Q: What does r2SCAN give for LiBaSb (P63/mmc)?
A: The formation energy from the elements is -1.15 eV atom⁻¹.

As measured, Tl2S (R-3) has a formation enthalpy of -97.1 kJ/mol (298 K).
Q: What does r2SCAN+rVV10 give for Tl2S (R3)?
A: The formation energy from the elements is -0.42 eV atom⁻¹.